PET-OMat-S (machine-learned potential) predicts that V5Mo2 (I4/mmm) has an isotropic shear modulus μ (Hill approximation) of 33.37 GPa, an aggregate Young's modulus Y (VRH) of 94.66 GPa, a stiffness matrix element C11 of 300.6 GPa, a stiffness matrix element C12 of 137.6 GPa, a stiffness matrix element C13 of 142.8 GPa and a stiffness matrix element C33 of 291.7 GPa.